Within DFT (PBEsol), Mg2CdHf (P4/mmm, no. 123) (remark: without LO-TO splitting) is found to have an ω_max(Γ) of 280 1/cm.
Al3Cu7Ru2 (I-4m2, no. 119) (+3% (001) biaxial strain) was studied in r2SCAN meta-GGA, where its atomic volume equals 12.6 A^3/atom.
Within r²SCAN+rVV10, Ta5WMn4 (P4/mmm) (at 6 GPa) is found to have a theoretical bandgap of 0.00 eV.
HgCd3SSe3 (Pm, no. 6) was studied in LMBJ, where its hole effective mass (harmonic mean over directions) equals 0.400 m0.
Within DFT (PBEsol), ThCr2Si2-type BaPd2As2 (I4/mmm) (at 3 GPa) is found to have an atomic volume of 19.9 A^3/atom.
Within DFT-LDA, Sn2CoNiLa (P4/nmm, no. 129) is found to have a net magnetization of 0.12 Bohr magnetons per atom.
Within HSE06 hybrid DFT, Al2MoTa2W3 (Pm, no. 6) is found to have a theoretical bandgap of 0.00 eV.
Ga3N2Sb (R3) was studied in BLYP, where its DOS within ~0.4 eV of EF equals 0.086 states/eV per atom.
Within DFT (PBEsol), Li2CdSn (F-43m) is found to have a theoretical bandgap of 0.00 eV.
BiSbAs2 (R3m, no. 160) was studied in r²SCAN+rVV10, where its DOS within ~0.2 eV of EF equals 0.161 states/eV per atom and its average Fermi velocity equals 5.203 10⁵ m/s.
RuSr2S4 (I4/mmm, no. 139) (at p = 1 GPa) was studied in WC, where its atomic volume equals 22.2 A^3/atom.
Cd2Pb2S3Se (Pmm2, no. 25) was studied in DFT (PBEsol) (remark: without LO-TO splitting), where its ω_max(Γ) equals 255 1/cm.